At the LAK on r2SCAN geometries level, an H atom (of a hydroxyl; nearest O at 0.984 and 1.99 Å; its O has Zn at 2.09 Å (which has 4 O), In at 2.20 Å (5 O), In at 2.33 Å (6 O)) at interstitial H (charge -1; as a hydroxyl; nearest metals Zn at 2.3 Å, Zn at 2.5 Å, In at 2.8 Å, In at 2.8 Å and Zn at 2.9 Å) in amorphous In-Ga-Zn-O (In:Ga:Zn = 3:1:2) (remark: such values missed their lab check, which had only other elements; a learned potential made the glass; it may ionize in a larger cell; metals trap two of the electrons, and in HSE06 such forms are almost never as stable as charge +1) shows a C_Q (e²qQ/h) of ²H of 0.243 MHz and an asymmetry parameter of the nuclear quadrupole interaction of 0.02.

At the RPBE on rescaled r2SCAN geometries level, F in an interstitial position in titanium disilicide (space group #70) (in equilibrium with HF and H2 at 1 bar each, compound phases excluded) (remark: not checked against measurements) shows a log10 of the equilibrium concentration of dissolved F in atoms per host atom at 100 °C of -44.9, a log10 of the equilibrium concentration of dissolved F in atoms per host atom at 400 °C of -26.8 and a log10 of the equilibrium concentration of dissolved F in atoms per host atom at 800 °C of -18.3.

At the ωB97M-V/SMD//B3LYP-D4 with 12 explicit outer waters plus a DLPNO-CCSD(T) correction found without them level, the aqueous equilibrium C9H8NO⁺ ⇌ C9H7NO + H⁺ (ligand, in any protonation state: 8-hydroxyquinolinate) (remark: the method's mean absolute error on like measurements is 1.0 log units) shows a negative base-10 logarithm of the acid dissociation constant at 25 °C of 5.5.

According to rev-vdW-DF2, the band of the symmetric N-H stretch of weakly hydrogen-bonded NH2 bonded to Si (2 modes per cell) at the reacting site before the step N-H* + SiMe3Cl → N-SiMe3* + HCl on β-Si3N4(0001) with 6.0 NH2 and 6.0 NH per nm² (1.5 nm² cell) has a ⟨d⟩ of the stretching bonds of 1.021 Å.